Computed values

Task: estimate the r²SCAN+rVV10 result for the etch step *AlCl + *Cl → AlCl2(g) (the Al is an adatom, and takes Cl from the terrace) on NiAl(110) with 1.1 Cl per nm² on its terrace (0.92 nm² cell).
Answer: Bader atomic charge of the reacting chlorine atom in the transition-state structure -0.78 e